the reaction H2O* → OH* + H* on Rh(111) precovered with 7.9 O per nm², 1.01 nm² cell
functional: harmonic transition-state theory on RPBE//rev-vdW-DF2
remark: the barrier may be too high, as the path starts above the reactants' lowest state; the layer rearranges into a higher form than its reference, and a lower one may exist; the search may have missed a lower arrangement of the layer
log10 of the reaction probability per collision from the gas (300 °C, if the layer doesn't block it): -20.7

monoclinic ZrO2 in P21/c, Ti on Zr's site, in its lowest form at each charge
functional: hybrid DFT (HSE06)
remark: not checked against measurements
relaxation volume (charge -1, Fermi level at the valence band top): -2.3 Å³
relaxation volume (charge -1, Fermi level at the conduction band bottom): -1.8 Å³

InP in F-43m, coherent twin boundary on (111), a rotation twin
functional: PBEsol on r2SCAN geometries
remark: not checked against measurements
fault energy: 9.1 mJ/m²

isolated neutral Nb–Lu diatomic system, lowest-lying state found, unrestricted orbitals
functional: scalar-relativistic r2SCAN
remark: spin-contaminated, so the true ground state's may differ
net number of unpaired spins (1.4 Å apart): 0.00
net number of unpaired spins (1.5 Å apart): 0.00
net number of unpaired spins (1.6 Å apart): 0.00
net number of unpaired spins (1.8 Å apart): 0.00

a-In–Ga–Zn–O with cation ratio In:Ga:Zn = 3:1:1, O atom (neighbours Ga at 1.89 Å (which has 4 O), Zn at 1.97 Å (3 O), Zn at 2.09 Å (5 O), In at 2.16 Å (5 O); 2.58 Å from the defect) at an O vacancy (charge +2; the missing O was bonded to 2 In and 2 Zn; nearest metals In at 2.2 Å, In at 2.3 Å, Zn at 2.4 Å, Zn at 2.8 Å and Zn at 3.0 Å)
functional: DFT (r2SCAN)
remark: not checked against measurements; a learned potential made the glass; without the cell's charged background, about 0.2 eV higher per unit of positive charge; with the core hole its sign may differ
initial-state O 1s binding-energy shift (relative to its element's mean in the defect-free film): 0.93 eV
initial-state O 1s binding-energy shift (relative to the same atom without the defect): 0.58 eV

wurtzite-structure GaN with 16.7% of its cation sites occupied by Lu, no applied stress, one SQS realization with cell contents Ga40Lu8N48, uniformly poled (one domain)
functional: DFT-LDA
remark: not checked against measurements
elastic constant C11: 305 GPa
elastic constant C12: 139 GPa
elastic constant C13: 119 GPa
elastic constant C33: 298 GPa
elastic constant C44: 80 GPa

elementary step COOH* → CO2* + H* on the Si-terminated (011) surface of MnP-type RhSi (axes b < a < c)
functional: RPBE//rev-vdW-DF2
remark: not checked against measurements
reaction energy (each species adsorbed separately): -0.26 eV

gas-phase MoH(CO)⁺ production via e⁻ + MoH(CO)2 → MoH(CO)⁺ + CO + 2e⁻
functional: B2GP-PLYP-D3(BJ)//ωB97X-D3(BJ)
remark: not checked against measurements
thermochemical threshold energy at 0 K: 9.08 eV